Simulation summary

## CaFeSnF6 in P42nm
r²SCAN+U results
hole mass (in the ab plane): 33 m_e
hole mass (along c): 8.3 m_e

## CaFeP2O7 in P21/c
r²SCAN+U results
hole mass (along a): 7.7 m_e
hole mass (along b): 36 m_e